formula  space group  case  method  remark  result
cubic ZnS  -  Zn-site W  r2SCAN  this charge state isn't settled  Bader charge of the W atom in charge state +1 1.41 e
orthorhombic Sb$_2$Se$_3$  -  W interstitial defect  r²SCAN+rVV10  -  Bader charge of the W atom in charge state -3 0.71 e
Si$_2$CN$_4$  Aea2, No. 41  W interstitial defect  r2SCAN  -  Bader charge of the W atom in charge state +3 2.06 e; Bader charge of the W atom in charge state +2 1.97 e; Bader charge of the W atom in charge state +1 1.90 e; Bader charge of the W atom in charge state 0 1.96 e; Bader charge of the W atom in charge state -1 1.76 e; Bader charge of the W atom in charge state -3 1.80 e